Cleavage through a sheet of Nb on Rh sites in the (111) plane of Rh in Fm-3m (4.0 Nb per nm² or 1 per 4 primitive cells of the plane, neutral cell, cut between atomic planes 2.19 Å apart) was studied in RPBE on rescaled r2SCAN geometries (remark: the same calculation in r2SCAN missed its lab check; may be of another magnetic state), where its change in relaxed work of separation per Nb atom (bulk-to-surface segregation energy, negative if embrittling) equals 0.41 eV and its relative change in relaxed cleavage energy compared with the pristine crystal equals 7.0 %.